When rhombohedral cesium rubidium copper antimonide (Cs4RbCuSb2) (space group R-3m) is calculated with r2SCAN+SOC, the calculated band gap Eg is 1.06 eV. When the (10-10) surface of hexagonal titanium zinc nitride (Ti3ZnN) (space group P63/mmc) (14.7 Å film) is calculated with r2SCAN, the DOS within ~0.2 eV of EF is 0.645 states/eV per atom. We ran vdW-DF-cx on hexagonal intermetallic Ru3Ir (11-20) (space group P-6m2) (4.0 Å film) (remark: doubtful) and found that its DOS within ~0.2 eV of EF is 1.617 states/eV per atom. We ran HSE06 on Li substituting for Cu in Ca2Pt3Cu (space group R-3m) (1 in 4) and found that its ΔE_sub is -0.29 eV. We ran PBEsol on the (1 1 0) surface of orthorhombic francium nickel sulfide (Fr2Ni3S4) (space group Fmmm) (5.1 Å film) and found that its surface energy σ is 0.70 J/m^2. When a Li-on-Pd substitution (LiPd) (site 1 of 3) in orthorhombic intermetallic Ba4Pd3Cu (space group Pmm2) (1 in 12) is calculated with r2SCAN, the cell length a is 4.500 Å, the unit-cell parameter b is 4.678 Å, the lattice constant c is 12.03 Å, the average distance from the dopant site to its 2 nearest neighbors is 2.639 Å and the lattice volume change on a per-atom basis is 1.688 %. We ran r2SCAN on Cs2Zn3Cd5P2As4 (space group Fmm2) and found that its average distance from Cd to its 4 nearest neighbors is 2.707 Å. We ran TASK on the (100) surface of Ta2NiSi2 (space group C2/m) (8.3 Å film) and found that its E_vac − EF is 4.15 eV.